Calculated properties

gaseous SiPhF2, name: difluoro(phenyl)silicon; ωB97M-V without VV10//ωB97X-D3(BJ) (remark: not checked against measurements); mean static electronic polarizability volume α′ 14.6 Å³
isolated neutral As–W atom pair, energies in the center-of-mass system, classical scattering by the repulsive branch of the lowest state identified; scalar-relativistic MP2 (remark: not checked against measurements; less sure, as one determinant describes the pair poorly); momentum-transport cross section for collisions at 100 eV 4.68 Å²
scandium trialuminide in Pm-3m, point defect W_{Sc}; r2SCAN; defect relaxation volume (216-site supercell) -11.3 Å³; nearest defect atom–Al distance 2.84 Å; QTAIM charge of the W defect atom -2.51 e
fluorine-covered α-cristobalite SiO2(101) at 4.9 F atoms/nm², etch step (*O)3SiF + H2O(g) → (*O)2SiF(OH) + *OH (H2O breaking the Si-O back bond), computational cell spanning 1.63 nm² in the surface plane; r²SCAN+rVV10 (remark: charges from the smooth valence density); total Bader charge of the gas-derived atoms at the transition state -0.03 e; net Bader charge on the atoms originating from the gas, with the products adsorbed -0.08 e